| formula | space group | case | functional | result | experimental value |
|---|---|---|---|---|---|
| Mn2SnGe | I4mm | (001) biaxial strain, ε = +3% | r²SCAN+SOC | calculated band gap Eg 0.00 eV | - |
| WMoRuCu | Pmm2 | at 5 GPa | DFT (r2SCAN) | unit cell dimension a 2.742 Å; b-axis length 4.327 Å; cell parameter along the c axis 4.711 Å; density 13.20 g cm⁻³; average nearest-neighbor distance 2.659 Å; shortest W–X distance (X in the first shell) 2.690 Å | - |
| SnPtTe4 | C2/m | - | r²SCAN+rVV10 | density 7.851 g cm⁻³; average nearest-neighbor distance 2.746 Å; unit cell dimension a 12.37 Å; b-axis length 4.082 Å; cell parameter along the c axis 7.028 Å; conventional-cell β 100.7 degrees | - |
| CuAl2S3I | Cm | uniaxial strain ε = +1.5% along [100] | vdW-DF-C09 | calculated lowest direct band-gap energy E_dir 1.740 eV | - |
| Sn5Pb2Si3 | Imm2 | - | DFT (r2SCAN) | longest Sn bond length in the first coordination shell 2.875 Å | - |
| Cd6S2Se3Te | Pm | uniaxial strain ε = +0.8% along [001] | DFT (r2SCAN) | calculated band gap Eg 0.78 eV | - |
| CuH4WNTe4 | I-4 | - | DFT (LDA) | volume per atom 18.9 Å³/atom | - |
| Sr3C | Cmme | at 0.5 GPa | DFT (r2SCAN) | volume per atom 35.6 Å³/atom | - |
| KNa2Cl3 | P-3m1 | - | DFT (LDA) | B0 29 GPa | - |
| AgCd2AlS4 | Aem2 | - | DFT (r2SCAN) | formation energy per atom -0.82 eV per atom | - |
| Hf2TiSiC4 | P3m1 | P3m1 configuration, 40% heteroatomic pairs | DFT (r2SCAN) | calculated band gap Eg 1.30 eV | - |
| CrPd6In | P4/mmm | +0.5% uniaxial strain along [100] | PBEsol+DMFT | calculated band gap Eg 0.00 eV | - |
| YWN3 | Pmc21 | - | PET-MAD-S 1.6 (machine-learned potential) | volume per atom 12.8 Å³/atom | - |
| C5H5Br5 | P21/c | at 4 GPa | r²SCAN+D3(BJ) | lowest zone-center optical phonon frequency (negative if imaginary) 41.46 1/cm | - |
| FePt2Pd | Pmmm | - | rVV10 | formation energy per atom -0.14 eV per atom | - |
| Nb3Co2Mo2 | R-3m | - | hybrid DFT (HSE06) | formation energy per atom 0.15 eV per atom | - |
| MnAu5Sb | P4/mmm | - | MACE-MPA-0 (machine-learned potential) | formation energy per atom -0.01 eV per atom | - |
| Cs2BaZn2Te4 | C2/m | - | BEEF-vdW | Hill shear modulus 9.12 GPa; Young's modulus E in the Hill approximation 22.77 GPa; ν_VRH 0.248; longitudinal wave velocity of the polycrystalline aggregate 2.429 km s⁻¹; S-wave velocity of the polycrystalline material 1.406 km s⁻¹ | - |
| Zr3IrCoNiAl3 | P-6 | (0001) biaxial strain, ε = +2.4% | DFT (r2SCAN) | D(E) averaged from about 0.2 eV below to about 0.2 eV above EF 0.471 states/eV per atom; mean in-plane stress σ∥ (positive = tensile) 2.710 GPa | - |
| CuNCO | Pm | - | rev-vdW-DF2 | directional harmonic mean hole mass ⟨1/mh*⟩⁻¹ 1.311 mₑ; Hill shear modulus 14.73 GPa; Young's modulus E in the Hill approximation 38.78 GPa; median optical transition energy E_med 3.838 eV; ν_VRH 0.316 | - |
| Li2CdTl | F-43m | - | PET-OMAD-S (machine-learned potential) | volume per atom 19.1 Å³/atom | - |
| HfZrTi2O8 | Cm | (001) biaxial strain, ε = -1.6% | DFT (PBEsol) | directional harmonic mean hole mass ⟨1/mh*⟩⁻¹ 1.759 mₑ; strain energy Es 4.867 meV/atom; mean in-plane stress σ∥ (positive = tensile) -2.954 GPa | - |
| rhombohedral LaCuO3 | - | +1% (0001) biaxial strain, out-of-plane dimension fixed | TASK | D(E) averaged from about 0.2 eV below to about 0.2 eV above EF 0.251 states/eV per atom | - |
| Al4N2AsSb | Pmm2 | - | optB88-vdW | calculated band gap Eg 0.00 eV | - |
| MnCr6Ga6 | Immm | - | PET-OMat-S (machine-learned potential) | formation energy per atom 0.08 eV per atom | - |
| Zr3TaIn2C2 | P3m1 | - | WC | D(E) averaged from about 0.2 eV below to about 0.2 eV above EF 0.352 states/eV per atom | - |
| HfAl2F8 | C2/m | (010) biaxial strain, ε = +2% | GLLB-SC | calculated band gap Eg 4.92 eV | - |
| Ba2AuO2I | R-3m | - | DFT (PBEsol) | Hill shear modulus 13.71 GPa; Young's modulus E in the Hill approximation 37.18 GPa; C11 67.05 GPa; C12 38.01 GPa; C13 28.22 GPa | - |
| IrAl8 | I4/mmm | -2.25% biaxial strain in the (110) plane | HISS | calculated band gap Eg 0.00 eV | - |
| Ca2AuO2Cl | R-3m | - | DFT (PBEsol) | static relative permittivity 9.1 | - |
| Pb2SnSSe2 | P-3m1 | - | PET-MAD-S 1.6 (machine-learned potential) | lowest zone-center optical phonon frequency (negative if imaginary) 39.42 1/cm | - |
| B1 KH | - | - | DFT (PBEsol) | density 1.514 g cm⁻³; average nearest-neighbor distance 2.802 Å; unit cell dimension a 5.604 Å; mean K-site bond distance (CN = 6) 2.802 Å | density 1.47 g/cm³ (B1), a = 5.7 Å (B1) |